Calculated properties

HSE06 hybrid DFT run on interstitial H near the interface of orthorhombic Hf0.5Zr0.5O2(100) on amorphous SiO2, 2.7 Å into the amorphous SiO2 from interface 2, bonded to 1 O at charge +1, bonded to 1 Si + 1 Zr at charge -1 (remark: one site in one model; shallow levels aren't counted; its depth differs with its charge) finished: stable charge state with the Fermi level at the VBM of orthorhombic Hf₀.₅Zr₀.₅O₂ = 1 e, thermodynamically stable charge state at EF = E_CBM of orthorhombic Hf₀.₅Zr₀.₅O₂ = -1 e
HISS + transition-state theory with a kT/h prefactor run on oxygen atom at a regular site near the amorphous HfO₂/amorphous InGaZnO₄ interface, 2.8 Å into the amorphous InGaZnO4 from interface 2, total charge +1, reaction: O-H → H on another O, sought towards the channel's middle (remark: one path at one site in one model; not checked against measurements) finished: log10(kf/s⁻¹) with zero-point energy correction at 125 °C = 7.6, log10(kf/s⁻¹) with zero-point energy correction at 400 °C = 10.0
B3LYP-D4/C-PCM with no outer waters run on aqueous-phase [Cu(H₂NSO₃)(H₂O)₃], roughly tetrahedral, singlet, ligand bound by 1 amide N; ligand, in any protonation state: sulfamate finished: bond length from Cu to the ligand's amide N = 2.032 Å, d_min(Cu–OH2) = 2.045 Å, longest Cu–O(H2O) bond = 2.314 Å
rev-vdW-DF2//r2SCAN+rVV10 run on Cl-terminated Ge(111) (one Cl per surface Ge atom), etch step (*Ge)3GeCl + H2O(g) + H2O(g) → (*Ge)3Ge(OH) + HCl(g) + H2O(g) (H2O replacing Cl, with a second H2O as the proton's relay), 1.25 nm² cell (remark: r2SCAN+rVV10 missed its lab check on barriers; a lower path may exist) finished: activation energy Ea with respect to the adsorbed reactant state = 0.74 eV, saddle-point energy relative to the separated-reactant asymptote = 0.31 eV, reverse activation energy relative to the adsorbed products = 0.41 eV, maximum energy increase from any state to any later state along the reaction path, counting desorption = 0.97 eV